First-principles data

InGaZnO₄ (IGZO) [P2/m, #10], zinc-on-gallium antisite defect, Ga and Zn ordered in rows, charge 0, spin 1/2, about Cs symmetry, nucleus: Ga with 5 O at 1.88 to 2.00 Å, 1.94 Å from the atom with the most spin / DD-PBE0 on HSE06 geometries (remark: the isotropic part lacks core polarization) / Fermi contact term for ⁶⁹Ga -68.1 MHz / axial hyperfine coupling constant b of ⁶⁹Ga (with A∥ = a + 2b) 1.12 MHz
beta-Ga2O3 [C2/m], Al on Ga's site next to interstitial O, charge +1, spin 1/2, on the Ga site with 6 O at a mean 2.00 Å, about C1 symmetry, nucleus: Ga with 4 O at 1.79 to 2.06 Å, 2.41 Å from the atom with the most spin / PBEsol on HSE06 geometries (remark: the isotropic part lacks core polarization) / Fermi contact term for ⁶⁹Ga -5.76 MHz / axial hyperfine coupling constant b of ⁶⁹Ga (with A∥ = a + 2b) 1.33 MHz